Q: What does DFT (r2SCAN) give for Cu2FeRh2 (#166)?
A: The (ρλ)_max (worst transport axis) is 11.9 ×10⁻¹⁶ Ω m² and the current spin polarization is 42 %.

Task: estimate the DFT (r2SCAN) result for TiTa6Sn (Amm2).
Answer: (ρλ)_max (worst transport axis) 16.1 ×10⁻¹⁶ Ω m² and current spin polarization 2 %

Q: What does DFT (r2SCAN) give for Zr4AuZn3 (Pmm2)?
A: The (ρλ)_max (worst transport axis) is 97.0 ×10⁻¹⁶ Ω m².

Task: estimate the DFT (r2SCAN) result for In3Ir2Mg3Ni (#189).
Answer: (ρλ)_max (worst transport axis) 18.6 ×10⁻¹⁶ Ω m²